Simulation summary

Compound & Symmetry & Case & Theory & Remark & Result \\
\hline
tetragonal Ba₂HfO₄ & I4/mmm & - & DFT-PBEsol & - & lattice constant a 4.136 Å; lattice constant c 13.33 Å; density 7.532 g/cm³; mean distance to the nearest neighbour 2.229 Å; shortest distance from O to its first shell of neighbours 2.068 Å; longest distance from O to its first shell of neighbours 2.092 Å \\
monoclinic C₆H₉N₃Te₂ & P2₁ & - & r2SCAN+D3(BJ) & - & computed smallest direct gap 1.673 eV \\
Ga2STe2 & Imm2 & +1.5% biaxial strain in the (100) plane & HLE17 & - & mean electron mass 0.26 m_e \\
monoclinic C₆H₁₄Cl₄CoP₂ & P2₁/c & - & r2SCAN+D3(BJ) & - & net moment 0.11 μB/atom \\
SrCd4Ge3 & P4/mmm & - & DFT-PBEsol & - & energy of formation -0.17 eV/atom \\
tetragonal CaSrTe₄ & P4/nbm & - & DFT-HSE06 & - & energy of formation -1.24 eV/atom \\
trigonal BaK₂MnO₈V₂ & P-3m1 & -2% biaxial strain parallel to (11-20) & DFT-PBEsol & doubtful & hole mass (harmonic mean over directions) 6.647 m_e \\
tetragonal As₂Ca₂CsK & P4mm & - & DFT-r2SCAN & - & energy of formation -1.04 eV/atom \\